{"formula": "SiOCH model surface of methylated a-SiO₂ (2.8 Si-CH₃/nm², 1.4 OH/nm²)", "case": "reaction O-H* + Ge2H6 → O-GeH2(GeH3)* + H2, A = 1.45 nm², P = 10 Pa", "xc": "transition-state theory on rev-vdW-DF2//r2SCAN+rVV10", "remark": "this method missed its lab check on sticking probabilities; one patch of a glass that a learned potential made; the slab may have a lower form", "Arrhenius activation energy referenced to the adsorbed state at 250 °C [eV]": 1.78, "log10 of the rate constant from the adsorbed state in s⁻¹ at 250 °C": -5.3, "log10 of the reverse rate constant in s⁻¹ at 250 °C": -7.7, "log10 of the reactive sticking probability at 250 °C": -18.0}
{"formula": "amorphous Si₃N₄ with 4.3×10¹⁴ cm⁻² NH₂ and 4.3×10¹⁴ cm⁻² NH", "case": "reaction Ru(tmm)(CO)3 → Ru(tmm)(CO)2* + CO (Ru(tmm)(CO)3 = tricarbonyl(trimethylenemethane)ruthenium) at a full inhibitor layer of benzotriazole (bound by benzotriazole + NH2* → C6H4N3* + NH3; 3.4 per nm²), A = 1.16 nm², P = 10 Pa", "xc": "transition-state theory on r2SCAN+rVV10", "remark": "not checked against measurements; from a constrained structure, not a true saddle; its edge-sharing tetrahedra may be unusually reactive; one patch of a glass that a learned potential made; the slab has a lower form; with estimated vibrations", "Arrhenius activation energy referenced to the adsorbed state at 250 °C [eV]": 3.59, "log10 of the pre-exponential factor for the reaction from the adsorbed state in s⁻¹ at 250 °C": 13.5, "log10 of the rate constant from the adsorbed state in s⁻¹ at 250 °C": -21.1, "log10 of the reactive sticking probability at 250 °C": -33.9}